Simulation summary

Within dielectric-dependent range-separated hybrid r²SCAN, Pt-site Zr in free-standing 1T-PtSe$_{2}$ single layer (remark: a charge is only barely stable; such values missed their lab check) is found to have a (0/-) thermodynamic transition level above the valence band edge of 2.34 eV, a (0/-) thermodynamic transition level below the conduction band edge of 0.13 eV and a defect level ε(0/-1) with respect to the vacuum level of -4.10 eV.
Within PBEsol on r²SCAN geometries, Rh_i in amorphous In$_{2}$O$_{3}$ (ground-state site in each structural model, averaged over models) (remark: not checked against measurements; a learned potential made the glass; charge or spin leaves the guest in some cells; this method may prefer other sites; a charge between them is left out, as it didn't stay on the guest; inside a band) is found to have a (3+/-) thermodynamic transition level above the valence band edge of 1.10 eV.
Within DD-r²SCAN, Sn on Ga's site next to Zn on Ga's site in InGaZnO4 [P2/m] (with its cations ordered, net spin 1 μB at charge +1 and 0 μB at charge 0) is found to have a (+/0) thermodynamic transition level above the valence band edge of 0.83 eV and a (+/0) thermodynamic transition level below the conduction band edge of 3.25 eV.
B on O's site in MgZnO2 [Pmc21] (an ordered alloy, on the 2a site with 2 Mg + 2 Zn neighbours at a mean 1.98 Å) was studied in hybrid DFT (HSE06) (remark: a charge may not be stable; the host's gap may be too narrow), where its (3+/2+) thermodynamic transition level above the valence band edge equals 2.74 eV, its (3+/2+) thermodynamic transition level below the conduction band edge equals 1.13 eV, its (2+/+) thermodynamic transition level above the valence band edge equals 2.83 eV and its (2+/+) thermodynamic transition level below the conduction band edge equals 1.04 eV.
An As substitutional on In in ZB indium phosphide (total magnetization (μB): 1 for q = +1, 0 for q = 0) was studied in DD-r²SCAN, where its (+/0) thermodynamic transition level above the valence band edge equals 0.92 eV and its (+/0) thermodynamic transition level below the conduction band edge equals 0.56 eV.
A Ge substitutional on Al next to a Mg substitutional on Al in wurtzite aluminum nitride (lowest-energy configuration for each charge state) was studied in HSEsol (remark: the pair may not be bound; not checked against measurements), where its (0/2-) thermodynamic transition level above the valence band edge equals 5.23 eV, its linear pressure coefficient of ε(0/-2) − E$_{VBM}$ equals 28 meV/GPa and its ∂(E$_{CBM}$ − ε(0/-2))/∂P equals 14 meV/GPa.
Within dielectric-dependent range-separated hybrid r²SCAN, the Si interstitial embedded within the layer of free-standing monolayer WSi$_{2}$N$_{4}$ (remark: such values missed their lab check) is found to have a (2+/+) thermodynamic transition level above the valence band edge of -0.09 eV, a (2+/+) thermodynamic transition level below the conduction band edge of 3.35 eV and a defect level ε(+2/+1) with respect to the vacuum level of -5.89 eV.
An Ir substitutional on Al in zinc-blende aluminum antimonide was studied in hybrid DFT (HSE06) (remark: spin-orbit coupling matters here, and is left out; less sure for a partly filled d or f shell), where its (+/0) thermodynamic transition level above the valence band edge equals 0.46 eV, its (+/0) thermodynamic transition level below the conduction band edge equals 1.30 eV, its (0/-) thermodynamic transition level above the valence band edge equals 0.92 eV, its (0/-) thermodynamic transition level below the conduction band edge equals 0.83 eV, its (-/2-) thermodynamic transition level above the valence band edge equals 1.34 eV and its (-/2-) thermodynamic transition level below the conduction band edge equals 0.41 eV.
A Sc substitutional on B in cubic boron arsenide (total magnetization (μB): 1 for q = +1, 0 for q = 0) was studied in hybrid DFT (HSE06) (remark: it has rearranged away from the named sites), where its (+/0) thermodynamic transition level above the valence band edge equals 0.17 eV and its (+/0) thermodynamic transition level below the conduction band edge equals 1.66 eV.
A vanadium substitutional on Hf in tetragonal hafnium oxide was studied in hybrid DFT (HSE06) (remark: less sure for a partly filled d or f shell; a charge may not be stable; the host's gap may be too narrow; this method missed its lab check), where its (+/0) thermodynamic transition level above the valence band edge equals 2.62 eV, its (+/0) thermodynamic transition level below the conduction band edge equals 3.72 eV, its (0/-) thermodynamic transition level above the valence band edge equals 2.83 eV and its (0/-) thermodynamic transition level below the conduction band edge equals 3.51 eV.
A missing Ti atom in anatase titanium dioxide (overall spin moment 1 μB when the defect charge is -1, 0 μB when it is -2, metastable arrangement when it is -2) was studied in HISS (remark: one charge is never the lowest (negative U); this method missed its lab check), where its (-/2-) thermodynamic transition level above the valence band edge equals 2.90 eV and its (-/2-) thermodynamic transition level below the conduction band edge equals 1.56 eV.
Within hybrid DFT (HSE06), a Mn substitutional on Bi in ferroelectric strontium bismuth tantalate (remark: less sure for a partly filled d or f shell; the host's gap is unsure; this method missed its lab check) is found to have a (0/-) thermodynamic transition level above the valence band edge of 2.45 eV and a (0/-) thermodynamic transition level below the conduction band edge of 1.31 eV.